Computed values

Q: What does r²SCAN give for the (3-1-21) surface of PKU-5 (Al4B6O15)?
A: The surface energy σ is 1.05 J m-2.

Task: estimate the r²SCAN+rVV10 result for the (110) surface plane of Sc₂PbTe₄ [No. 141] (remark: may be polar).
Answer: surface energy σ 0.51 J m-2

Q: What does r²SCAN give for the (112̄3) surface plane of Al₄CdAs₄Se [No. 160] (remark: may be polar)?
A: The surface energy σ is 0.84 J m-2.

Task: estimate the r²SCAN+rVV10 result for the (010) surface plane of Ga₂Te₃ (gallium(III) telluride) [No. 9].
Answer: surface energy σ 0.43 J m-2

Q: What does GGA-PBEsol give for the (112) surface plane of tetragonal diplatinum silicide?
A: The surface energy σ is 1.64 J m-2.

Q: What does r²SCAN+rVV10 give for the (112̄0) surface plane of Al₂Zn₃Ba [No. 191]?
A: The surface energy σ is 0.84 J m-2.

Task: estimate the r²SCAN result for the (010) surface plane of orthorhombic TiGd₂O₅.
Answer: surface energy σ 1.09 J m-2

Q: What does r²SCAN give for the (110) surface plane of Mn₃Rb₂O₄ [No. 15]?
A: The surface energy σ is 0.36 J m-2.

Q: What does r²SCAN give for the (110) surface of YHf2N3 [I4/mmm]?
A: The surface energy σ is 1.34 J m-2.

Task: estimate the r²SCAN result for the (011̄8) surface plane of Al₂Zn₃ [No. 166].
Answer: surface energy σ 0.79 J m-2

Q: What does r²SCAN give for the (100) surface plane of Ga₅Ni₃Dy₂ [No. 72]?
A: The surface energy σ is 1.63 J m-2.

Task: estimate the r²SCAN+U result for the (100) surface plane of UNiBa₂O₆ [No. 225].
Answer: surface energy σ 1.05 J m-2

Q: What does r²SCAN give for the (001) surface plane of SnHf₃O₈ [No. 1]?
A: The surface energy σ is 1.49 J m-2.

Q: What does r²SCAN give for the (001) surface plane of SrCsP [No. 129]?
A: The surface energy σ is 0.20 J m-2.

Q: What does r²SCAN+rVV10 give for the (101) surface plane of Cd₃Na₁₃ [No. 38]?
A: The surface energy σ is 0.33 J m-2.

Q: What does r²SCAN give for the (101̄9) surface plane of Ti₆ZnN₄ [No. 194]?
A: The surface energy σ is 2.17 J m-2.